Computed values

In-Ga-Zn oxide (amorphous, 10:1:1 metal atomic ratio), In atom (bonded to 5 O at 2.07 to 2.22 Å), defect-free, quenched sample 5
functional: HSE06 on r2SCAN geometries
remark: such values missed their lab check, which had only other elements; a learned potential made the glass
QCC C_Q for In-115: 180 MHz

amorphous In2O3, In atom (neighbours O at 2.08, 2.10, 2.14 and 2.30 Å; H at 1.88 Å; nearest metal In at 3.29 Å; 1.88 Å from the defect) at an O vacancy holding two H (charge +2; as one H on metal and a hydroxyl; the missing O was bonded to 3 In; nearest metals In at 2.2 Å, In at 2.3 Å, In at 2.4 Å, In at 3.2 Å and In at 3.2 Å)
functional: DFT-r2SCAN
remark: such values missed their lab check, which had only other elements; a learned potential made the glass
QCC C_Q for In-115: 363 MHz
asymmetry parameter η of the electric field gradient tensor: 0.26

amorphous In-Zn oxide (In:Zn = 2:1), In atom (bonded to 5 O; to 6 O without the defect; 3.94 Å from the defect) at interstitial H (charge -1; as a hydroxyl; nearest metals In at 2.4 Å, In at 2.6 Å, Zn at 2.7 Å, Zn at 2.7 Å and In at 2.8 Å)
functional: DFT-r2SCAN
remark: such values missed their lab check, which had only other elements; a learned potential made the glass; it may ionize in a larger cell; metals trap two of the electrons, and in HSE06 such forms are almost never as stable as charge +1
QCC C_Q for In-115: 270 MHz
asymmetry parameter η of the electric field gradient tensor: 0.06

amorphous In-Zn mixed oxide with a molar In-to-Zn ratio of 1:1, In atom (bonded to 5 O; to 6 O without the defect; 3.78 Å from the defect) at an O vacancy holding one H (charge +1; as H on metal; the missing O was bonded to 1 In and 2 Zn; nearest metals Zn at 1.8 Å, Zn at 1.9 Å, In at 2.4 Å, In at 3.4 Å and Zn at 3.5 Å)
functional: DFT-r2SCAN
remark: such values missed their lab check, which had only other elements; a learned potential made the glass
QCC C_Q for In-115: 176 MHz
asymmetry parameter η of the electric field gradient tensor: 0.65

amorphous In-Zn mixed oxide with a molar In-to-Zn ratio of 5:1, In atom (bonded to 5 O; 3.43 Å from the defect) at an O vacancy holding one H (charge -1; as H on metal; the missing O was bonded to 3 In; nearest metals In at 1.8 Å, In at 2.1 Å, In at 2.4 Å, In at 3.4 Å and In at 3.6 Å)
functional: HSE06 on r2SCAN geometries
remark: such values missed their lab check, which had only other elements; a learned potential made the glass; it may ionize in a larger cell; metals trap two of the electrons, and in HSE06 such forms are almost never as stable as charge +1
QCC C_Q for In-115: 243 MHz

amorphous In-Ga mixed oxide with a molar In-to-Ga ratio of 2:1, In atom (with a share of the trapped electrons; neighbours O at 2.14, 2.29, 2.37 and 2.49 Å; H at 2.03 Å; nearest metal Ga at 2.77 Å; 1.65 Å from the defect) at an O vacancy holding one H (charge -1; as H on metal; the missing O was bonded to 1 In and 2 Ga; nearest metals In at 1.7 Å, Ga at 1.9 Å, Ga at 2.4 Å, In at 3.2 Å and Ga at 3.4 Å)
functional: LAK on r2SCAN geometries
remark: such values missed their lab check, which had only other elements; a learned potential made the glass; it may ionize in a larger cell; metals trap two of the electrons, and in HSE06 such forms are almost never as stable as charge +1
QCC C_Q for In-115: -246 MHz
asymmetry parameter η of the electric field gradient tensor: 0.77

amorphous In-Ga mixed oxide with a molar In-to-Ga ratio of 3:1, In atom (bonded to 5 O at 2.07 to 2.21 Å), defect-free, quenched sample 8
functional: DFT-r2SCAN
remark: such values missed their lab check, which had only other elements; a learned potential made the glass
QCC C_Q for In-115: 216 MHz
asymmetry parameter η of the electric field gradient tensor: 0.27

amorphous In-Ga-Zn oxide (In:Ga:Zn = 1:4:1), In atom (bonded to 5 O; to 4 O without the defect; 3.35 Å from the defect) at an O vacancy with one H 3.1 Å away (charge -1; as H on metal; the missing O was bonded to 3 Ga; the metals nearest to the vacant site are Ga at 1.6 Å, Ga at 2.3 Å, Ga at 2.6 Å, Ga at 3.0 Å and Zn at 3.2 Å)
functional: HSE06 on r2SCAN geometries
remark: such values missed their lab check, which had only other elements; a learned potential made the glass; it may ionize in a larger cell; metals trap two of the electrons, and in HSE06 such forms are almost never as stable as charge +1; includes a lasting rearrangement of the glass
QCC C_Q for In-115: -142 MHz

amorphous In-Ga-Zn oxide (In:Ga:Zn = 1:3:2), In atom (bonded to 5 O; 3.41 Å from the defect) at an O vacancy (charge 0; the missing O was bonded to 1 In and 2 Zn; nearest metals Zn at 1.8 Å, In at 1.8 Å, Zn at 1.8 Å, In at 3.4 Å and In at 3.4 Å)
functional: LAK on r2SCAN geometries
remark: such values missed their lab check, which had only other elements; a learned potential made the glass
QCC C_Q for In-115: 261 MHz

In-Ga-Zn oxide (amorphous, 3:2:1 metal atomic ratio), In atom (bonded to 5 O at 2.04 to 2.21 Å), defect-free, quenched sample 7
functional: DFT-r2SCAN
remark: such values missed their lab check, which had only other elements; a learned potential made the glass
QCC C_Q for In-115: 129 MHz
asymmetry parameter η of the electric field gradient tensor: 0.71

amorphous In-Ga-Zn oxide (In:Ga:Zn = 4:1:1), In atom (bonded to 5 O; to 6 O without the defect; 2.30 Å from the defect) at an O vacancy (charge +2; the missing O was bonded to 2 In and 1 Zn; nearest metals In at 2.3 Å, Zn at 2.4 Å, In at 2.6 Å, Zn at 2.9 Å and In at 3.1 Å)
functional: LAK on r2SCAN geometries
remark: such values missed their lab check, which had only other elements; a learned potential made the glass; the sign means little, as η is near 1
QCC C_Q for In-115: 379 MHz

amorphous In-Zn mixed oxide with a molar In-to-Zn ratio of 1:2, In atom (bonded to 5 O at 2.10 to 2.24 Å), defect-free, quenched sample 4
functional: HSE06 on r2SCAN geometries
remark: such values missed their lab check, which had only other elements; a learned potential made the glass
QCC C_Q for In-115: -127 MHz

amorphous In-Ga-Zn oxide (In:Ga:Zn = 2:1:3), In atom (with a share of the trapped electrons; neighbours O at 2.07, 2.21, 2.34 and 2.47 Å; nearest metal In at 2.72 Å; 2.84 Å from the defect) at interstitial H (charge -1; as a hydroxyl; nearest metals Ga at 2.3 Å, Zn at 2.6 Å, Ga at 2.6 Å, In at 2.8 Å and In at 2.8 Å)
functional: DFT-r2SCAN
remark: such values missed their lab check, which had only other elements; a learned potential made the glass; metals trap two of the electrons, and in HSE06 such forms are almost never as stable as charge +1; includes a lasting rearrangement of the glass; the sign means little, as η is near 1
QCC C_Q for In-115: -323 MHz
asymmetry parameter η of the electric field gradient tensor: 0.94

amorphous In-Ga mixed oxide with a molar In-to-Ga ratio of 1:2, In atom (with a share of the trapped electrons; neighbours O at 2.11, 2.32, 2.35, 2.39 and 2.44 Å; nearest metal In at 2.86 Å; 2.84 Å from the defect) at interstitial H (charge -1; as a hydroxyl; nearest metals Ga at 2.5 Å, Ga at 2.5 Å, Ga at 2.5 Å, Ga at 2.6 Å and In at 2.8 Å)
functional: LAK on r2SCAN geometries
remark: such values missed their lab check, which had only other elements; a learned potential made the glass; metals trap two of the electrons, and in HSE06 such forms are almost never as stable as charge +1; includes a lasting rearrangement of the glass
QCC C_Q for In-115: -357 MHz
asymmetry parameter η of the electric field gradient tensor: 0.36

amorphous In-Ga-Zn oxide (In:Ga:Zn = 2:1:2), In atom (neighbours O at 2.03, 2.07, 2.08 and 2.11 Å; nearest metal Ga at 3.32 Å; 2.54 Å from the defect) at interstitial H (charge +1; as a hydroxyl; nearest metals In at 2.5 Å, In at 2.5 Å, In at 2.7 Å, Zn at 3.0 Å and In at 3.3 Å)
functional: DFT-r2SCAN
remark: such values missed their lab check, which had only other elements; a learned potential made the glass
QCC C_Q for In-115: 223 MHz
asymmetry parameter η of the electric field gradient tensor: 0.37

In-Ga-Zn oxide (amorphous, 5:1:6 metal atomic ratio), In atom (bonded to 5 O; 3.62 Å from the defect) at an O vacancy holding one H (charge +1; as H on metal; the missing O was bonded to 2 In and 1 Ga; nearest metals Ga at 1.8 Å, In at 2.5 Å, In at 2.5 Å, Zn at 3.2 Å and In at 3.6 Å)
functional: LAK on r2SCAN geometries
remark: such values missed their lab check, which had only other elements; a learned potential made the glass
QCC C_Q for In-115: 356 MHz

amorphous In-Ga oxide (In:Ga = 1:1), In atom (bonded to 5 O; 3.99 Å from the defect) at interstitial H (charge -1; as H on metal; nearest metals Ga at 1.5 Å, In at 2.0 Å, In at 2.8 Å, Ga at 3.1 Å and In at 3.5 Å)
functional: HSE06 on r2SCAN geometries
remark: such values missed their lab check, which had only other elements; a learned potential made the glass; usually not the lowest form at this charge
QCC C_Q for In-115: 166 MHz

amorphous In-Zn oxide (In:Zn = 1:3), In atom (bonded to 5 O; 3.82 Å from the defect) at an O vacancy (charge +2; the missing O was bonded to 3 In and 1 Zn; nearest metals In at 2.0 Å, Zn at 2.3 Å, In at 2.4 Å, In at 2.7 Å and In at 3.5 Å)
functional: LAK on r2SCAN geometries
remark: such values missed their lab check, which had only other elements; a learned potential made the glass; includes a lasting rearrangement of the glass
QCC C_Q for In-115: 283 MHz

In-Ga-Zn oxide (amorphous, 5:1:3 metal atomic ratio), In atom (bonded to 6 O; 2.49 Å from the defect) at interstitial H (charge -1; as a hydroxyl; nearest metals In at 2.5 Å, In at 2.5 Å, Zn at 2.5 Å, In at 2.6 Å and In at 2.7 Å)
functional: DFT-r2SCAN
remark: such values missed their lab check, which had only other elements; a learned potential made the glass; it may ionize in a larger cell; metals trap two of the electrons, and in HSE06 such forms are almost never as stable as charge +1; includes a lasting rearrangement of the glass
QCC C_Q for In-115: 109 MHz
asymmetry parameter η of the electric field gradient tensor: 0.40